Calculated properties

- InGaZnO4 quenched into the amorphous state at 270 K ps⁻¹, Zn atom (bonded to 4 O at 1.93 to 2.04 Å), quenched sample no. 5, free of defects: HSE06 on r2SCAN geometries (remark: such values missed their lab check; a learned potential made the glass) ⁶⁷Zn C_Q 16.3 MHz